Calculated properties

* cubic MnRhNiPb [F-43m]: RPBE theoretical band gap 0.00 eV
* Ta3Mg [Pm-3n]: vdW-DF-C09 volume 18.0 Å³/atom
* tetragonal MgZn2Te3 [P-4m2], +6.75% shear strain between [100] and [001]: PBE+D3(BJ) theoretical band gap 1.37 eV
* monoclinic TiMoSi4 [P2/c]: r2SCAN meta-GGA formation energy -0.45 eV/atom
* Pb3CdS4 [R-3m], +3% biaxial strain in the (0001) plane, other dimensions held: DFT (PBE) hole mass (harmonic mean over directions) 0.356 m_e, energy relative to the unstrained cell 16.52 meV/atom, mean in-plane stress, positive in tension 3.381 GPa
* CaPbZr2O6 [Amm2]: SCAN theoretical band gap 3.60 eV
* orthorhombic Zr3N2O3 [Cmc21]: DFT (PBEsol) density 5.128 g/cm³, mean distance to the nearest neighbour 2.071 Å, lattice constant a 3.952 Å, lattice constant b 10.69 Å, lattice constant c 10.72 Å, mean distance from the Zr site to its first shell of neighbours 2.129 Å
* rhombohedral Ti2RuFeO6 [R3]: WC formation energy -2.32 eV/atom
* HfZr2MoN4 [Pmm2]: rSCAN (remark: doubtful: it includes the strain energy of another functional's geometry) formation energy -1.58 eV/atom
* half-Heusler MgCuBi, +1.5% biaxial strain in the (110) plane: r2SCAN meta-GGA density of states within about 0.2 eV of the Fermi level 0.164 states/eV per atom, mean Fermi velocity 7.235 10⁵ m/s, energy relative to the unstrained cell 3.783 meV/atom, mean in-plane stress, positive in tension 1.770 GPa
* trigonal HfMo2N3 [P-3m1]: DFT (PBE) formation energy -0.66 eV/atom
* NbMoO4 [C2/m], -1.2% biaxial strain in the (010) plane: DFT (PBEsol) volume 10.9 Å³/atom